Simulation summary

* ScRhAs (space group Pnma): the RPA on formation and cohesion (on PBEsol's orbitals) RPA atomization energy per atom 5.11 eV per atom
* PdPtCuZn (space group P4/mmm): r2SCAN meta-GGA magnetization M 0.00 Bohr magnetons per atom
* TlFeF₆ (space group P3̄1c): r2SCAN+U largest local moment 4.09 Bohr magnetons, magnetization 0.00 T, ferromagnetic stabilization energy relative to the lowest competing magnetic order -7.3 meV per magnetic atom
* Lu(OH)₃ (lutetium(III) hydroxide) (space group P1): r2SCAN+D4 E_f -2.07 eV per atom
* Li₃AgI₄ (space group P4̄3m): HSEsol calculated minimum direct band gap 4.19 eV, crystallographic density Dx 4.10 g cm⁻³, ΔE vs. competing phases 1 meV atom⁻¹
* MnPO₄ (manganic phosphate) (space group C2/c): r2SCAN+U+rVV10 volume 12.2 Å^3/atom
* LiRh₂Ir (space group Imm2): DFT (PBE) shear modulus of elasticity 91 GPa, Young's modulus 236 GPa
* SrFeRhAs2 (space group I-4m2): r2SCAN meta-GGA volume 19.9 Å^3/atom